Simulation summary

- amorphous InGaO_x (In/Ga = 1/5), O atom (bonded to 3 Ga; 3.12 Å from the defect) at an O vacancy (charge 0; the missing O was bonded to 3 Ga; nearest metals Ga at 1.4 Å, Ga at 1.8 Å, Ga at 2.2 Å, Ga at 3.4 Å and Ga at 3.4 Å): r2SCAN meta-GGA (remark: such values missed their lab check; a learned potential made the glass) ¹⁷O QCC (C_Q) 4.86 MHz, EFG asymmetry parameter η 0.35
- amorphous GaZnO_x (Ga/Zn = 1/1), O atom (bonded to 2 Ga and 1 Zn; 2.88 Å from the defect) at an O vacancy holding one H (charge +1; as H on metal; the missing O was bonded to 1 Ga and 2 Zn; nearest metals Zn at 1.7 Å, Zn at 2.0 Å, Ga at 2.9 Å, Ga at 3.0 Å and Ga at 3.4 Å): r2SCAN meta-GGA (remark: such values missed their lab check; a learned potential made the glass) ¹⁷O QCC (C_Q) -4.75 MHz, EFG asymmetry parameter η 0.85
- amorphous GaZnO_x (Ga/Zn = 2/1), O atom (bonded to 2 Ga; 3.20 Å from the defect) at an O vacancy holding one H (charge +1; as H on metal; the missing O was bonded to 3 Ga; nearest metals Ga at 1.8 Å, Ga at 1.9 Å, Ga at 2.9 Å, Ga at 3.5 Å and Zn at 3.5 Å): HSE06 on r²SCAN geometries (remark: such values missed their lab check; a learned potential made the glass) ¹⁷O QCC (C_Q) 5.15 MHz
- amorphous InGaO_x (In/Ga = 2/1), O atom (bonded to 2 In and 2 Ga; 2.93 Å from the defect) at an O vacancy holding one H (charge +1; as H on metal; the missing O was bonded to 4 In; nearest metals In at 2.2 Å, In at 2.2 Å, In at 2.5 Å, In at 2.6 Å and Ga at 3.6 Å): HSE06 on r²SCAN geometries (remark: such values missed their lab check; a learned potential made the glass) ¹⁷O QCC (C_Q) 3.42 MHz
- amorphous phase of In-Ga-Zn-O with 2:3:1 cation stoichiometry, O atom (bonded to 1 In, 1 Ga and 2 Zn; to 1 In, 1 Ga and 1 Zn without the defect; 3.96 Å from the defect) at interstitial H (charge +1; as a hydroxyl; nearest metals Ga at 2.3 Å, In at 2.6 Å, In at 2.7 Å, In at 2.9 Å and In at 2.9 Å): LAK on r²SCAN geometries (remark: such values missed their lab check; a learned potential made the glass) ¹⁷O QCC (C_Q) -2.26 MHz
- amorphous InGaO_x (In/Ga = 1/2), O atom (bonded to 2 In and 1 Ga; 3.37 Å from the defect) at interstitial H (charge -1; as a hydroxyl; nearest metals Ga at 2.4 Å, Ga at 2.5 Å, Ga at 2.6 Å, Ga at 2.6 Å and In at 2.8 Å): r2SCAN meta-GGA (remark: such values missed their lab check; a learned potential made the glass; metals trap two of the electrons, and in HSE06 such forms are almost never as stable as charge +1; includes a lasting rearrangement of the glass) ¹⁷O QCC (C_Q) 3.79 MHz, EFG asymmetry parameter η 0.32
- amorphous Ga-Zn oxide (Ga:Zn = 5:1), O atom (bonded to 2 Ga and 1 Zn at 1.82 to 1.99 Å) (the higher in coupling of 2 such), defect-free, quenched sample 3: HSE06 on r²SCAN geometries (remark: such values missed their lab check; a learned potential made the glass) ¹⁷O QCC (C_Q) 6.47 MHz
- amorphous phase of In-Ga-Zn-O with 1:4:1 cation stoichiometry, O atom (bonded to 1 In and 2 Ga; 3.83 Å from the defect) at interstitial H (charge -1; as H on metal; nearest metals Ga at 1.6 Å, Ga at 2.1 Å, In at 3.1 Å, Ga at 3.3 Å and Ga at 3.4 Å): LAK on r²SCAN geometries (remark: such values missed their lab check; a learned potential made the glass; usually not the lowest form at this charge; includes a lasting rearrangement of the glass) ¹⁷O QCC (C_Q) 5.74 MHz